Calculated properties

According to r2SCAN+rVV10, HfCl4 adsorbed on a full inhibitor layer of (3-aminopropyl)triethoxysilane (bound by APTES → SiC7H18NO2* + C2H5O*; 1.3 per nm²), less one molecule per cell, on bare W(110) (1.48 nm² cell) has a minimum Cl(molecule)–W(surface) distance of 2.52 Å, a minimum Hf(molecule)–W(surface) distance of 2.80 Å, a vertical position of the precursor's Hf atom relative to the topmost non-hydrogen atom of the unperturbed layer, positive above of -2.2 Å and a net charge of the adsorbed molecule by Bader charge analysis of -0.80 e.